rhombohedral W2N3 (R-3m, rhombohedral) was studied in r²SCAN, where its enthalpy of formation equals -0.12 eV atom⁻¹.
orthorhombic CoGeAs (Pmn21, orthorhombic) was studied in r²SCAN, where its enthalpy of formation equals -0.10 eV atom⁻¹.
Within r²SCAN, rhombohedral Pt2YPr2 (R-3, rhombohedral) is found to have an enthalpy of formation of -1.06 eV atom⁻¹.
rhombohedral InHg (R-3m, rhombohedral) was studied in GGA-PBE, where its enthalpy of formation equals -0.01 eV atom⁻¹.